Calculated properties

crystal & system & theory & remark & result \\
\hline
clean Si$_{0.5}$Ge$_{0.5}$(100)-p(2×2) with buckled dimers & Cl atom (in CH3AlCl; bonded to Al, and to Si of the surface) of reacted AlMe2Cl (split into CH3AlCl (on Ge and Si) and CH3 (on Si)), adsorbate coverage of 0.82 per nm² & HSE06 ΔSCF on r²SCAN+rVV10 geometries & not checked against measurements; one random arrangement of the alloy; other products may be lower & core-level Cl 2p3/2 binding-energy shift (relative to Cl bonded to Al in gaseous AlMe2Cl) -0.42 eV \\
bare Pt(111) surface & Cl atom (bonded to 3 Pt of the surface) of the adsorbed product of the step AlCl3 → AlCl2* + Cl*, adsorbate coverage of 0.94 per nm² & PBEsol ΔSCF on r²SCAN+rVV10 geometries & not checked against measurements; the program warned about the relaxation's electronic state; the product may have lower forms & core-level Cl 2p3/2 binding-energy shift (relative to Cl bonded to Al in gaseous AlCl3, after adding the adsorbate-free surface's work function) -2.01 eV \\
bare bixbyite In2O3(111) & Cl atom (in Cl3Si; bonded to Si; Cl-Si 2.10 Å) of reacted SiCl4 (split into Cl3Si (on O) and Cl (on In)), coverage 0.56 per nm² & r²SCAN ΔSCF on r²SCAN+rVV10 geometries & not checked against measurements; other products may be lower & core-level Cl 2p3/2 binding-energy shift (relative to Cl bonded to Si in gaseous SiCl4) -0.89 eV; initial-state part of the Cl 2p3/2 shift (relative to Cl bonded to Si in gaseous SiCl4) 0.48 eV; final-state (screening) part of the Cl 2p3/2 shift (relative to Cl bonded to Si in gaseous SiCl4) -1.37 eV \\
α-Al$_{2}$O$_{3}$(0001) after hydroxylation, with 5.1 OH/nm² in terminal and 5.1 OH/nm² in bridging positions & Cl atom (in ClH2Si; bonded to Si; accepting an H bond from O) of reacted SiH2Cl2 (split into ClH3OSi (with OH from the slab, with no bond to the surface) and Cl (on Al)), adsorbate coverage of 0.73 per nm² & HSE06 ΔSCF on r²SCAN+rVV10 geometries & not checked against measurements; other products may be lower & core-level Cl 2p3/2 binding-energy shift (relative to Cl bonded to Si in gaseous SiH2Cl2) -1.18 eV \\
amorphous HfO$_{2}$ surface at a coverage of 6.7 OH per nm² & Cl atom (in Cl4Ta; bonded to Ta; one of 2 alike) of the adsorbed product of the step O-H* + TaCl5 → O-TaCl4* + HCl, adsorbate coverage of 0.84 per nm² & r²SCAN ΔSCF on r²SCAN+rVV10 geometries & not checked against measurements; one small patch, and a learned potential made the glass; the product may have lower forms & core-level Cl 2p3/2 binding-energy shift (relative to Cl bonded to Ta in gaseous TaCl5, a mean over 5 such atoms) -2.51 eV; initial-state part of the Cl 2p3/2 shift (relative to Cl bonded to Ta in gaseous TaCl5, a mean over 5 such atoms) -1.64 eV; final-state (screening) part of the Cl 2p3/2 shift (relative to Cl bonded to Ta in gaseous TaCl5, a mean over 5 such atoms) -0.87 eV \\
clean anatase TiO$_{2}$(101) surface & Cl atom (bonded to Mo, and to Ti of the surface; Cl-Mo 2.43 Å, Cl-surface Ti 2.65 Å) of intact adsorbed MoOCl4, adsorbate coverage of 0.86 per nm² & HSE06 ΔSCF on r²SCAN+rVV10 geometries & not checked against measurements; partly dissociated, with a bond stretched by over 18%; at best metastable, as a reacted form is lower & core-level Cl 2p3/2 binding-energy shift (relative to Cl bonded to Mo in gaseous MoOCl4) -1.64 eV \\
clean Si-Co-Si trilayer-terminated CoSi$_{2}$(111) & Cl atom (in Cl5W; bonded to W, and to Si of the surface; one of 2 alike) of reacted WCl6 (split into Cl5W (on Co and Si) and Cl (on Si)), adsorbate coverage of 0.91 per nm² & RPBE ΔSCF on r²SCAN+rVV10 geometries & not checked against measurements; other products may be lower & core-level Cl 2p3/2 binding-energy shift (relative to Cl bonded to W in gaseous WCl6, after adding the adsorbate-free surface's work function) -1.56 eV \\
bare Al(111) surface & Cl atom (in Cl2HSi; bonded to Si, and to Al of the surface) of reacted SiHCl3 (split into Cl2HSi (on Al) and Cl (on Al)), adsorbate coverage of 0.91 per nm² & RPBE ΔSCF on r²SCAN+rVV10 geometries & not checked against measurements; other products may be lower & core-level Cl 2p3/2 binding-energy shift (relative to Cl bonded to Si in gaseous SiHCl3, after adding the adsorbate-free surface's work function) -3.14 eV \\
GaN(10$\bar{1}$0) (clean surface) & Cl atom (bonded to Al, and to Ga of the surface) of intact adsorbed AlMe2Cl, adsorbate coverage of 1.01 per nm² & PBEsol ΔSCF on r²SCAN+rVV10 geometries & not checked against measurements; at best metastable, as a reacted form is lower & core-level Cl 2p3/2 binding-energy shift (relative to Cl bonded to Al in gaseous AlMe2Cl) -1.00 eV \\
amorphous Ta$_{2}$O$_{5}$ surface at a coverage of 4.7 OH per nm² & Cl atom (in Cl4Ta; bonded to Ta; accepting an H bond from O; one of 4 alike) of the adsorbed product of the step O-H* + TaCl5 → O-TaCl4* + HCl, adsorbate coverage of 0.79 per nm² & HSE06 ΔSCF on r²SCAN+rVV10 geometries & not checked against measurements; one small patch, and a learned potential made the glass; the surface is metastable, as it has a lower form; the product may have lower forms & core-level Cl 2p3/2 binding-energy shift (relative to Cl bonded to Ta in gaseous TaCl5, a mean over 5 such atoms) -2.28 eV \\
NH$_{2}$- and NH-covered beta-phase Si$_{3}$N$_{4}$(0001) (6.0 and 6.0 per nm², respectively) & Cl atom (in Cl5H5HfN3Si2; bonded to Si; Cl-Si 2.35 Å) of the adsorbed product of the step Hf-N-H* + Si2Cl6 → Hf-N-Si(SiCl3)Cl2* + HCl (earlier: HfCl4 binds at N-H and loses Cl as HCl, then NH3 replaces the grafted group's Cl with NH2, releasing HCl (three times); SiCl3 = trichlorosilyl), adsorbate coverage of 0.67 per nm² & PBEsol ΔSCF on r²SCAN+rVV10 geometries & not checked against measurements; the product may have lower forms & core-level Cl 2p3/2 binding-energy shift (relative to Cl bonded to Si in gaseous Si2Cl6) -5.08 eV \\
bare Ta(110) & Cl atom (in Cl2Ti; bonded to Ti, and to 2 Ta of the surface; one of 2 alike) of the adsorbed product of the step TiCl3* → TiCl2* + Cl* (earlier: TiCl4 dissociates at its bond to Cl), coverage 0.81 per nm² & PBEsol ΔSCF on r²SCAN+rVV10 geometries & not checked against measurements; may be in another magnetic state; the product may have lower forms & core-level Cl 2p3/2 binding-energy shift (relative to Cl bonded to Ti in gaseous TiCl4, after adding the adsorbate-free surface's work function) -1.44 eV \\
bare Rh(111) & Cl atom (bonded to W) of intact adsorbed WOCl4, coverage 1.01 per nm² & PBEsol ΔSCF on r²SCAN+rVV10 geometries & not checked against measurements; partly dissociated, with a bond stretched by over 18%; at best metastable, as a reacted form is lower; a charge-transfer final state, so the main line may lie higher & core-level Cl 2p3/2 binding-energy shift (relative to Cl bonded to W in gaseous WOCl4, after adding the adsorbate-free surface's work function) -2.63 eV \\
hydroxylated wurtzite ZnO(0001), with 5.6 bridging OH per nm² & Cl atom (in ClH2Si; bonded to Si) of reacted SiH2Cl2 (split into ClH2Si (on O) and Cl (on Zn)), coverage 0.92 per nm² & r²SCAN ΔSCF on r²SCAN+rVV10 geometries & not checked against measurements; the slab has an unscreened polarization field; other products may be lower & core-level Cl 2p3/2 binding-energy shift (relative to Cl bonded to Si in gaseous SiH2Cl2) -3.30 eV; initial-state part of the Cl 2p3/2 shift (relative to Cl bonded to Si in gaseous SiH2Cl2) -1.94 eV; final-state (screening) part of the Cl 2p3/2 shift (relative to Cl bonded to Si in gaseous SiH2Cl2) -1.36 eV \\
hydroxylated monoclinic ZrO2(-111), with 4.5 bridging OH per nm² & Cl atom (in Cl4Ta; bonded to Ta) of the adsorbed product of the step O-H* + TaCl5 → O-TaCl4* + HCl, coverage 0.75 per nm² & HSE06 ΔSCF on r²SCAN+rVV10 geometries & not checked against measurements; the product may have lower forms & core-level Cl 2p3/2 binding-energy shift (relative to Cl bonded to Ta in gaseous TaCl5, a mean over 5 such atoms) -2.83 eV \\
bare W(110) & Cl atom (bonded to 3 W of the surface; one of 3 alike) of reacted PCl3 (split into P (on W) and 3 × Cl (on W)), coverage 0.88 per nm² & r²SCAN ΔSCF on r²SCAN+rVV10 geometries & not checked against measurements; other products may be lower & core-level Cl 2p3/2 binding-energy shift (relative to Cl bonded to P in gaseous PCl3, after adding the adsorbate-free surface's work function) -1.92 eV; initial-state part of the Cl 2p3/2 shift (relative to Cl bonded to P in gaseous PCl3, after adding the adsorbate-free surface's work function) 1.02 eV; final-state (screening) part of the Cl 2p3/2 shift (relative to Cl bonded to P in gaseous PCl3, after adding the adsorbate-free surface's work function) -2.94 eV \\
p(2×2)-O/Ir(111) (0.25 ML, fcc hollow) & Cl atom (bonded to Mo, and to Ir of the surface; Cl-Mo 2.64 Å, Cl-surface Ir 2.43 Å) of intact adsorbed MoOCl4, adsorbate coverage of 0.98 per nm² & PBEsol ΔSCF on r²SCAN+rVV10 geometries & not checked against measurements; at best metastable, as a reacted form is lower & core-level Cl 2p3/2 binding-energy shift (relative to Cl bonded to Mo in gaseous MoOCl4, after adding the adsorbate-free surface's work function) -2.11 eV \\
low-cristobalite SiO$_{2}$ (101) facet terminated by single silanols at 4.9/nm² & Cl atom (in ClH2NOV; bonded to V) of the adsorbed product of the step O-VOCl2* + NH3 → O-VOCl(NH2)* + HCl (earlier: VOCl3 binds at O-H and loses Cl as HCl), adsorbate coverage of 0.61 per nm² & HSE06 ΔSCF on r²SCAN+rVV10 geometries & not checked against measurements; the product may have lower forms & core-level Cl 2p3/2 binding-energy shift (relative to Cl bonded to V in gaseous VOCl3) -1.26 eV \\
half-monolayer (2×1) phase of O in triply coordinated sites on Mo(110) & Cl atom (in Cl4W; bonded to W, and to Mo of the surface) of reacted WCl5 (split into Cl4W (on Mo and O) and Cl (on Mo)), adsorbate coverage of 0.89 per nm² & RPBE ΔSCF on r²SCAN+rVV10 geometries & not checked against measurements; other products may be lower & core-level Cl 2p3/2 binding-energy shift (relative to Cl bonded to H in gaseous HCl, after adding the adsorbate-free surface's work function) -3.59 eV \\
amorphous InGaZnO4 with 6.9 OH per nm² & Cl atom (in ClHInO; bonded to In; accepting an H bond from O) of the adsorbed product of the step O-InCl2* + H2O → O-InCl(OH)* + HCl (earlier: InCl3 monomer binds at O-H and loses Cl as HCl), coverage 0.86 per nm² & HSE06 ΔSCF on r²SCAN+rVV10 geometries & not checked against measurements; one small patch, and a learned potential made the glass; the surface is metastable, as it has a lower form; the product may have lower forms & core-level Cl 2p3/2 binding-energy shift (relative to Cl bonded to In in gaseous InCl3) -2.36 eV \\
TaN(100) (cubic, clean, distorted) & Cl atom (bonded to Si, and to Ta of the surface; Cl-Si 2.50 Å, Cl-surface Ta 2.52 Å; one of 3 alike) of intact adsorbed Si2Cl6, adsorbate coverage of 0.65 per nm² & PBEsol ΔSCF on r²SCAN+rVV10 geometries & not checked against measurements; the thin slab distorts; the surface is metastable, as it has a lower form; partly dissociated, with a bond stretched by over 18%; the slab is probably too thin, so it may be 0.4 eV off & core-level Cl 2p3/2 binding-energy shift (relative to Cl bonded to Si in gaseous Si2Cl6, after adding the adsorbate-free surface's work function) -3.89 eV \\
RuAl(110) (clean surface) & Cl atom (in Cl4Ta; bonded to Ta, and to 2 Ru of the surface) of reacted TaCl5 (split into Cl4Ta (on Al and Ru) and Cl (on Al and Ru)), adsorbate coverage of 1.00 per nm² & r²SCAN ΔSCF on r²SCAN+rVV10 geometries & not checked against measurements; other products may be lower & core-level Cl 2p3/2 binding-energy shift (relative to Cl bonded to Ta in gaseous TaCl5, a mean over 5 such atoms, after adding the adsorbate-free surface's work function) -2.51 eV; initial-state part of the Cl 2p3/2 shift (relative to Cl bonded to Ta in gaseous TaCl5, a mean over 5 such atoms, after adding the adsorbate-free surface's work function) 0.07 eV; final-state (screening) part of the Cl 2p3/2 shift (relative to Cl bonded to Ta in gaseous TaCl5, a mean over 5 such atoms, after adding the adsorbate-free surface's work function) -2.58 eV \\
Si(111)-2×2 with adatoms plus rest atoms, clean & Cl atom (in ClMoO2; bonded to Mo) of reacted MoO2Cl2 (split into ClMoO2 (on Si) and Cl (on Si)), adsorbate coverage of 0.65 per nm² & r²SCAN ΔSCF on r²SCAN+rVV10 geometries & not checked against measurements; the real surface's full reconstruction is left out; other products may be lower & core-level Cl 2p3/2 binding-energy shift (relative to Cl bonded to Mo in gaseous MoO2Cl2) -3.09 eV; initial-state part of the Cl 2p3/2 shift (relative to Cl bonded to Mo in gaseous MoO2Cl2) -1.01 eV; final-state (screening) part of the Cl 2p3/2 shift (relative to Cl bonded to Mo in gaseous MoO2Cl2) -2.08 eV \\
bare Pnma-NiSi(010) (shortest cell edge along b) & Cl atom (bonded to Ta, and to Ni of the surface; Cl-Ta 2.39 Å, Cl-surface Ni 2.26 Å) of intact adsorbed TaCl5, adsorbate coverage of 0.89 per nm² & r²SCAN ΔSCF on r²SCAN+rVV10 geometries & not checked against measurements; the thin slab distorts; the surface is metastable, as it has a lower form; at best metastable, as a reacted form is lower & core-level Cl 2p3/2 binding-energy shift (relative to Cl bonded to Ta in gaseous TaCl5, a mean over 5 such atoms, after adding the adsorbate-free surface's work function) -2.12 eV; initial-state part of the Cl 2p3/2 shift (relative to Cl bonded to Ta in gaseous TaCl5, a mean over 5 such atoms, after adding the adsorbate-free surface's work function) 0.16 eV; final-state (screening) part of the Cl 2p3/2 shift (relative to Cl bonded to Ta in gaseous TaCl5, a mean over 5 such atoms, after adding the adsorbate-free surface's work function) -2.28 eV \\